Calculations on Al5N2P3 (space group Imm2) with HSE06 yield a mean atomic volume of 15.7 A^3/atom.